First-principles data

1. reaction Ru(Me-amd)(CO)* → Ru(CO)* + Me-amd* on Ru(0001) precovered with 9.8 O per nm², 1.02 nm² cell, Me-amd: N,N'-dimethylacetamidinate: optB88-vdW//rev-vdW-DF2 (remark: the same calculation in rev-vdW-DF2 missed its lab check on clean surfaces' barriers; DFT didn't follow the whole path) intrinsic activation energy of the surface step, from the adsorbed reactant 1.16 eV, activation energy of the reverse reaction from the separately adsorbed products 1.00 eV
2. the reaction MoO2F* → MoO2* + F* on Mo(111): r²SCAN+rVV10//rev-vdW-DF2 (remark: the same calculation in rev-vdW-DF2 missed its lab check; the saddle has no imaginary mode on a rigid slab) intrinsic activation energy of the surface step, from the adsorbed reactant 0.40 eV